DFT results

2H-BaNiO3 (space group P63/mmc), +2% biaxial strain in the (0001) plane, other dimensions held by HSE06 (remark: doubtful: two programs disagree under PBEsol) -> energy relative to the unstrained structure 6.596 meV per atom
AlCuAgMn (space group F-43m), (001) plane strained biaxially by +2% by MACE-MPA-0 (machine-learned potential) -> energy relative to the unstrained structure 2.008 meV per atom, average in-plane normal stress (+ tensile, − compressive) 1.216 GPa